LaF₃(0001), top La atom (originally bonded to 9 F) carrying 1 CO, lateral cell area of 1.33 nm² / r²SCAN+rVV10 / Bader charge of the La atom 2.38 e / total Bader charge of the ligands 0.02 e / outward displacement of the La atom 0.02 Å / length of the La atom's shortest bond to the surface 2.39 Å / number of the La atom's remaining bonds to the surface 9
N adatom on SiCl-precovered, Si-terminated CoSi₂(111) (5.4 SiCl per nm²), simulation cell of 1.12 nm² in the surface plane / r²SCAN+rVV10//rev-vdW-DF2 (remark: the same calculation in rev-vdW-DF2 missed its lab check on clean surfaces) / formation energy (against NH3(g) and H2(g)) 2.00 eV
amorphous MoO₃ with an OH density of 4.1 nm⁻², as a model of native Mo oxide, reaction O-H* + Hf(NMe2)4 → O-Hf(NMe2)3* + HNMe2 (Hf(NMe2)4 = tetrakis(dimethylamido)hafnium), lateral cell area: 1.46 nm² / HSE06-D3(BJ)//r²SCAN+rVV10 (remark: not checked against measurements; its electronic state is in doubt; one patch of a glass that a learned potential made) / reaction energy (from the separated reactants to the separated products) -1.86 eV / reaction energy (from the separated reactants to the separated products, with the surface annealed) -2.10 eV
silanol-terminated SiO₂(101) in the α-cristobalite structure, αOH = 4.9 OH/nm² (single silanols only), reaction O-SiMe3* + H → O-SiMe2(CH2)* + H2 (hydrogen abstraction by a radical; following O-H* + SiMe3(NMe2) → O-SiMe3* + HNMe2; the grafted Si is bonded to one O of the surface), 1.63 nm² slab cell / rev-vdW-DF2//r²SCAN+rVV10 (remark: not checked against measurements) / activation barrier (from the adsorbed state) 0.16 eV / transition-state energy (relative to the separated reactants) 0.13 eV / reverse barrier (from the adsorbed products) 0.38 eV / overall barrier (largest rise from any state to a later one, desorption included) 0.16 eV
aqueous-phase reaction between SiHF₂(SiH₃) and H₂O forming SiHF₂(OH) and SiH₄, in pure water, 1 M undissociated molecules, continuum solvation only / ωB97M-V/SMD//B3LYP-D4 (remark: checked against only a few measurements) / Gibbs energy of reaction at 25 °C -135.7 kJ/mol / electronic energy of reaction -121.0 kJ/mol
OH-terminated amorphous HfO₂ (6.7 OH nm⁻²), reaction [C4H4N]* + HfCp(NMe2)3 → NMe2* + [C4H4N]Hf(C5H5)(NMe2)2 (HfCp(NMe2)3 = (cyclopentadienyl)tris(dimethylamido)hafnium) at a full inhibitor layer of pyrrole (bound by pyrrole + OH* → C4H4N* + H2O; 3.3 per nm²), 1.19 nm² supercell, gas pressure 10 Pa / transition-state theory on ωB97M-V//r²SCAN+rVV10 (remark: not checked against measurements; an unconfirmed saddle; one patch of a glass that a learned potential made; with estimated vibrations) / Arrhenius activation energy of the reaction from the adsorbed state (250 °C) 1.22 eV / log10 of the rate constant of the reaction from the adsorbed state in s⁻¹ (250 °C) -2.3 / log10 of the reverse rate constant in s⁻¹ (250 °C) 0.8 / log10 of the reaction probability per collision (250 °C) -11.1
4H-silicon carbide (space group P6₃mc), Y on the Si site, 4H polytype, charge 0, spin 1/2, on the quasi-cubic site of Si, about Cs symmetry, nucleus: Y with 5 C at 2.20 to 2.91 Å, part of the defect, 2.23 Å from the atom with the most spin / HSE06 (remark: the isotropic part lacks core polarization) / principal ⁸⁹Y hyperfine value (smallest in size) 4.88 MHz / principal ⁸⁹Y hyperfine value (middle in size) 7.07 MHz / principal ⁸⁹Y hyperfine value (largest in size) -34.3 MHz
the reaction Ir(PF3)3* → Ir(PF3)2* + PF3* on Si-terminated IrSi(011) (axes b < a < c) / rev-vdW-DF2 (remark: this method missed its lab check; the saddle has no imaginary mode on a rigid slab) / activation barrier from the adsorbed reactant 0.77 eV
gas-phase DEA reaction BiBr₂ + e⁻ → BiBr⁻ + Br / PBE0-D3(BJ)//ωB97X-D3(BJ) (remark: not checked against measurements) / thermochemical threshold energy at 0 K 0.64 eV
the gas-phase dissociative ionization e⁻ + SF2Cl → SFCl + F⁺ + 2 e⁻ / B2GP-PLYP-D3(BJ)//ωB97X-D3(BJ) (remark: not checked against measurements) / thermochemical threshold energy at 0 K 19.45 eV
formation of SiI₂* and an adsorbed hydrogen atom from SiHI₂* on silicon-terminated C49-type TiSi₂(021) (Miller indices for a < c < b) / harmonic transition-state theory on optB88-vdW//rev-vdW-DF2 (remark: the same calculation in rev-vdW-DF2 missed its lab check on barriers; an adsorbate has partly split; a lower path, on which other bonds change too, may exist) / log10 of the backward rate constant in s⁻¹ (300 °C, per site at unit coverages) 7.5
reaction Mo(CH2CHCH2)Cp(CO)2* → MoCp(CO)2* + CH2CHCH2* on Mo(111) / harmonic transition-state theory on RPBE//rev-vdW-DF2 / log10 of the forward rate constant in s⁻¹ (200 °C) 13.0 / log10 of the forward rate constant in s⁻¹ (300 °C) 13.1 / log10 of the forward rate constant in s⁻¹ (400 °C) 13.1 / log10 of the backward rate constant in s⁻¹ (300 °C, per site at unit coverages) -1.3 / log10 of the reaction probability per collision from the gas (300 °C) 0.0